| Formula | Space group | Case | Functional | Remark | Result |
|---|---|---|---|---|---|
| monoclinic As2Se3 | P21/c, monoclinic | selenium-site germanium, on the 4e site with 2 As neighbours at a mean 2.43 Å, in the growth that favours it most, with chemical potentials relative to the elements of -0.44 eV for Ge and -0.23 eV for Se | r2SCAN+rVV10 with HSE06 band edges | an unsure finite-size correction; not checked against measurements | E_f(q = +4, E_F = E_VBM) 0.90 eV |
| zinc-blende AlP | F-43m, cubic | phosphorus-site iodine, in the growth that favours it most, with chemical potentials relative to the elements of -1.06 eV for I and -1.49 eV for P | r2SCAN with HSE06 band edges | not converged with the cell's size; not checked against measurements | E_f(q = +2, E_F = E_VBM) -0.82 eV; E_f(q = +1, E_F = E_VBM) 1.08 eV; E_f(q = 0, E_F = E_VBM) 3.21 eV; ΔH_f (E_F = E_VBM + E_g/2) 1.47 eV |